| Crystal | System | Method | Remark | Result |
|---|---|---|---|---|
| clean monoclinic HfO2(-111) slab | Ta atom (in C8H24N4Ta; bonded to 4 N, and to 2 O of the surface) of the adsorbed product of the step Ta(NMe2)5 → Ta(NMe2)4* + NMe2*, 0.76 nm⁻² coverage | PBEsol ΔSCF on r²SCAN+rVV10 geometries | not checked against measurements; the product may have lower forms; less sure, as electrons probably drifted into a level that the hole pulls down; less sure for a transition metal in a compound | ΔEB(Ta 4f7/2) relative to Ta bonded to 5 N in gas-phase PDMAT 1.39 eV |
| TiN(111) slab capped by a complete O plane in place of the next N plane, with one O–H bond per three capping O atoms | Ta atom (bonded to H and 5 Cl) of intact adsorbed TaCl5, 1.08 nm⁻² coverage | PBEsol ΔSCF on r²SCAN+rVV10 geometries | not checked against measurements; an idealized termination; a bond of the surface opens; less sure for a transition metal in a compound | work-function-corrected Ta 4f7/2 binding energy shift vs. Ta with 5 bonded Cl neighbours in TaCl5 vapour (Φ of the adsorbate-free surface added) -4.78 eV |